Simulation summary

* monoclinic NaOsP2O8 (C2/m): DFT (r2SCAN) absolute local spin moment on Os including SOC 1.24 Bohr magnetons
* monoclinic Na2NpVO6 (sodium neptunium vanadium oxide) (C2/m): hybrid DFT (HSE06) calculated smallest direct gap 2.73 eV
* monoclinic NaYbFeO3 (sodium ytterbium iron oxide) (C2/m): r2SCAN+U average volume per atom 11.9 Å³/atom
* monoclinic Ag3GeF9 (C2/c): DFT (r2SCAN) elastic constant C11 94.4 GPa, elastic constant C12 23.7 GPa, elastic constant C13 25.0 GPa, elastic constant C22 35.4 GPa, elastic constant C23 26.1 GPa, elastic constant C33 72.6 GPa
* orthorhombic Sr2LaPt intermetallic (Amm2): DFT (r2SCAN) number of electrons in occupied 5d states per La atom 2.4, barycentre of the filled part of the La 5d band referenced to the Fermi energy -2.21 eV, number of electrons in occupied 4f states per La atom 0.2, barycentre of the filled part of the La 4f band referenced to the Fermi energy -2.50 eV, number of electrons in occupied 5d states per Pt atom 9.1, barycentre of the filled part of the Pt 5d band referenced to the Fermi energy -3.44 eV
* LaPd8Al4 (I4/mmm): DFT (r2SCAN) (remark: metallic, and in good metals electrons carry most of the heat) B/G 2.88, v_l 4.90 km s⁻¹, shear wave velocity 2.39 km s⁻¹, average speed of sound 2.68 km s⁻¹, Debye temperature (Θ_D) 317 K, minimum lattice thermal conductivity 0.85 W m⁻¹ K⁻¹
* orthorhombic Sc9Zr4Al11 intermetallic (Cmmm): DFT (r2SCAN) volume magnetization μ_0M 0.017 T, spin polarization at the Fermi level -2 %
* tetragonal HfTiCuAu intermetallic (P4mm): DFT (r2SCAN) real permittivity ε′ at 633 nm 12, ε_2 at 633 nm 28
* monoclinic KUCl5 (potassium uranium chloride) (C2/c): r2SCAN+U absolute local spin moment on U including SOC 1.73 Bohr magnetons
* CoCrO4H2 (P-3m1): hybrid DFT (HSE06) calculated bandgap energy 3.74 eV
* monoclinic Sr6IrPd intermetallic (C2/m): r2SCAN+rVV10 ε_2^inter(0.5 eV) 47, ε_2^inter(0.75 eV) 34, ε_2^inter(1 eV) 26, ε_2^inter(1.25 eV) 19, ε_2^inter(1.5 eV) 14, ε_2^inter(2 eV) 8.9
* cubic Sr2ScRhO6 (strontium scandium rhodium oxide) (Fm-3m): DFT (r2SCAN) ΔE_f -2.58 eV per atom
* orthorhombic InZn2Pt2RhY3 (Amm2): DFT (r2SCAN) intraband plasma frequency 3.51 eV, root mean square (RMS) electron velocity on the Fermi surface 3.57 ×10⁵ m/s, resistivity–mean free path product (ρλ) 15.3 ×10⁻¹⁶ Ω m², ω_p,min 2.81 eV, maximum plasma frequency 4.29 eV, ρλ along the most favorable axis 10.8 ×10⁻¹⁶ Ω m²
* orthorhombic CsRbLi4Sb2 (cesium rubidium lithium antimonide) (Pmm2): r2SCAN+rVV10 m_e* along b 0.23 m_0, electron mass parallel to the c-axis 0.28 m_0, electron mass parallel to the a-axis 0.45 m_0
* Ni2Rh2GeSi (P4mm): DFT (r2SCAN) reflectance at a wavelength of 450 nm 44 %, reflectance at a wavelength of 550 nm 47 %, reflectance at a wavelength of 633 nm 49 %, reflectance at a wavelength of 650 nm 49 %
* LaAu3Sn2 (Immm): DFT (r2SCAN) number of electrons in occupied 5d states per La atom 2.2, barycentre of the filled part of the La 5d band referenced to the Fermi energy -2.76 eV, number of electrons in occupied 4f states per La atom 0.2, barycentre of the filled part of the La 4f band referenced to the Fermi energy -2.37 eV, number of electrons in occupied 5d states per Au atom 9.6, barycentre of the filled part of the Au 5d band referenced to the Fermi energy -4.61 eV
* tetragonal V5CuK4O15Cl (P4): DFT (r2SCAN) electron eff. mass (ab plane) 14 m_0
* trigonal YCsGeCl6 (P312): r2SCAN + spin-orbit coupling spin-orbit-induced spin splitting in the valence band 12 meV, spin splitting Δ_CB 97 meV
* orthorhombic Ir6ZnAl5 intermetallic (Cmmm): DFT (r2SCAN) ΔE_f -0.95 eV per atom
* monoclinic Rb3Ac2PuS6 (rubidium actinium plutonium sulfide) (C2/m): r2SCAN+rVV10 average volume per atom 31.1 Å³/atom
* hexagonal MnCsF3 (P6_3/mmc): r2SCAN+U calculated smallest direct gap 4.69 eV
* cubic InGa3 intermetallic (Fm-3m): DFT (r2SCAN) N_5s(E_F) of In in states/(eV·In atom) 0.13, N_5p(E_F) of In in states/(eV·In atom) 0.19, N_4s(E_F) of Ga in states/(eV·Ga atom) 0.10, N_4p(E_F) of Ga in states/(eV·Ga atom) 0.28
* hexagonal Ti3NiAl3Si2 (titanium nickel aluminum silicide) (P-62m): DFT (r2SCAN) main component V_zz of the EFG tensor at Ti 0.13 ×10²¹ V/m², η of the EFG at Ti 0.69, magnitude of e²qQ/h at the Ti site 0.792 MHz, highest ν_NQR(Ti) 0.161 MHz, main component V_zz of the EFG tensor at Ni -1.70 ×10²¹ V/m², η of the EFG at Ni 0.00
* tetragonal Ca2PtCu3Sn4 intermetallic (P-4m2), Sn-119 Moessbauer spectrometry: DFT (r2SCAN) average isomer shift relative to CaSnO3 or SnO2 1.86 mm/s
* orthorhombic TaNbRuPt intermetallic (Pmmm): DFT (r2SCAN) number of electrons in occupied 5d states per Pt atom 8.7, barycentre of the filled part of the Pt 5d band referenced to the Fermi energy -4.24 eV
* hexagonal LaY2Co6 intermetallic (P6/mmm): DFT (r2SCAN) logarithmic volume derivative of the magnetic moment 0.88, bulk modulus of elasticity 96.4 GPa
* KLi2SnF8 (P-1): DFT (r2SCAN) net spin magnetisation including spin-orbit coupling 1.00 μB per formula unit
* YbFe2Ge2 (I4/mmm): DFT (r2SCAN) number of electrons in occupied 5d states per Yb atom 2.1, barycentre of the filled part of the Yb 5d band referenced to the Fermi energy -4.00 eV, number of electrons in occupied 4f states per Yb atom 13.7, barycentre of the filled part of the Yb 4f band referenced to the Fermi energy -0.35 eV, number of electrons in occupied 3d states per Fe atom 6.7, barycentre of the filled part of the Fe 3d band referenced to the Fermi energy -2.71 eV
* orthorhombic SrDy2O4 (strontium dysprosium oxide) (Pnma): DFT (r2SCAN) B/G 1.77, v_l 5.26 km s⁻¹, shear wave velocity 2.99 km s⁻¹, average speed of sound 3.32 km s⁻¹, Debye temperature (Θ_D) 405 K, minimum lattice thermal conductivity 1.0 W m⁻¹ K⁻¹
* orthorhombic La2Ga5Al3 intermetallic (Ibam): DFT (r2SCAN) intraband plasma frequency 3.73 eV, root mean square (RMS) electron velocity on the Fermi surface 5.74 ×10⁵ m/s, resistivity–mean free path product (ρλ) 22.3 ×10⁻¹⁶ Ω m², ω_p,min 2.90 eV, maximum plasma frequency 4.31 eV, ρλ along the most favorable axis 17.4 ×10⁻¹⁶ Ω m²
* Ge5Se6 (C2/m): DFT (r2SCAN) (remark: metallic, and in good metals electrons carry most of the heat) electronic contribution to the thermal conductivity (WF law, PBEsol, 300 K) 7.0 W m⁻¹ K⁻¹, B/G 1.68, v_l 3.52 km s⁻¹, shear wave velocity 2.03 km s⁻¹, average speed of sound 2.25 km s⁻¹, Debye temperature (Θ_D) 237 K, minimum lattice thermal conductivity 0.52 W m⁻¹ K⁻¹
* rhombohedral Ti4Co8Ga3Ge (titanium cobalt gallium germanide) (R-3m): DFT (r2SCAN) ΔE_f -0.50 eV per atom